First-principles data

formula; symmetry; system; functional; result; expt.
RaTi2O5; Pnma; (001) surface; DFT (r2SCAN); γ_surf 0.74 J m⁻²; -
WSrBa₂O₆; C2/m; -; a fit to the RPA's screening (on r²SCAN's bands); range-separation parameter μ 1.38 Å⁻¹; -
ScCo2Sn; Fm-3m; -; DFT (r2SCAN); magnetization M 0.00 μ_B/atom; saturation moment per atom 0.255 μB (at 4.2 or 5 K)
NiCo₂Ge₂(112) slab; Pmma; -; DFT (r2SCAN); γ_surf 1.88 J m⁻²; -
Pt₇ScCa₂P₃(116) slab; I4̄m2; -; DFT (r2SCAN); workfunction 4.38 eV; -
Sn₃Zr₅N; P6₃/mcm; -; DFT (r2SCAN); "phonon-limited resistivity at 300 K along the most conductive direction (r2SCAN) 52.10 μΩ·cm; maximum-to-minimum directional resistivity ratio from the r²SCAN functional 2.08; phonon contribution to the electrical resistivity at 77 K (Ziman formula) 12.87 μΩ·cm; temperature coefficient of the phonon-limited resistivity at 300 K in r2SCAN 0.366 % per K; Drude relaxation time at 300 K (r2SCAN) 9.9 fs; plasma energy ħω_p (r2SCAN) 2.50 eV"; -
BeCdSi2P4; I-4; -; AMSET without the carriers' screening of phonons (r²SCAN's bands fitted to HSE06's, with spin-orbit coupling); "POP share of the total hole scattering rate at 600 K (pure crystal) 86 %; ratio of the maximum p-type power factor along the best axis to the worst-axis power factor at the same carrier concentration (AMSET, 600 K) 1.1; maximum p-type power factor along the best axis at 600 K from AMSET 40.0 μW/(cm K²); AMSET electrical conductivity at 600 K for a hole concentration of 10¹⁹ cm⁻³ 67 S/cm; μh (p = 10¹⁹ cm⁻³, 600 K, AMSET) 42 cm²/Vs"; -
Li2BeSiO4; Pc; temperature: 300, mass of: Be, mass: 40.0; Boltzmann equation in r²SCAN, with Be's mass set to 40; "r2SCAN Boltzmann-transport lattice thermal conductivity κ_lat at 300 K, averaged over x, y and z, with the mass of one element artificially changed 23.49 W m-1 K-1; r2SCAN Boltzmann-transport lattice thermal conductivity κl along the best-conducting direction at 300 K after mass substitution on one element 24.70 W m-1 K-1; κ_lat along the lowest-conductivity axis (T = 300 K, BTE, r²SCAN, mass of one atomic species changed) 22.07 W m-1 K-1; κ_lat anisotropy ratio (max/min) at 300 K from the r2SCAN phonon BTE with mass substitution on a single element 1.12; r2SCAN BTE isotope-pure κph at T = 300 K, averaged over directions, with one element assigned a different mass 23.70 W m-1 K-1; average phonon linewidth-to-frequency ratio at 300 K from the r2SCAN Boltzmann transport equation with the mass of one element modified 0.80 %"; -
InAlO2; R-3m; (0001) surface; DFT (r2SCAN); γ_surf 0.56 J m⁻²; -
ReGe2; C2/m; -; DFT (r2SCAN); B0 172 GPa; -
VCrO₃; R3c; -; r²SCAN+U; computed Eg^dir 1.55 eV; -
PaScS₄; R3̄m; -; r²SCANh; "computed Eg^dir 1.82 eV; computed band gap including spin-orbit coupling 1.53 eV; theoretical density 5.24 g cm⁻³; ΔE vs. competing phases 135 meV atom⁻¹"; -
wurtzite-derived ZnSiN₂; -; -; Boltzmann equation in r²SCAN+rVV10; "relative coherence contribution to the lattice thermal conductivity at 300 K (BTE, r2SCAN) 0.37 %; max/min LTC anisotropy at 300 K (DFT-r2SCAN + BTE) 1.20; lowest directional κL at 300 K (r2SCAN, phonon BTE) 53.16 W m-1 K-1; mean relative phonon linewidth at 300 K (BTE, r2SCAN) 0.71 %; average κL at 300 K (BTE, r2SCAN) 57.56 W m-1 K-1; mean phonon thermal conductivity κph at 300 K and 20 nm grain size calculated using r2SCAN with van der Waals corrections 4.9 W m-1 K-1"; -
SnTi₃O₈; P2; -; DFT-PBEsol; "theoretical density 5.10 g cm⁻³; ΔE vs. competing phases 28 meV atom⁻¹"; -
ZrTi2N; Cmmm; -; isotropic Eliashberg theory in r²SCAN; isotropic Migdal–Eliashberg critical temperature 0.0 K; -
CsCl-type MgRh; Pm-3m; -; r²SCAN+rVV10; "plasma energy along the a direction 7.25 eV; plasma frequency along the b axis 7.25 eV; ωp (E ∥ c) 7.25 eV; highest Drude plasma frequency along any direction 7.25 eV"; -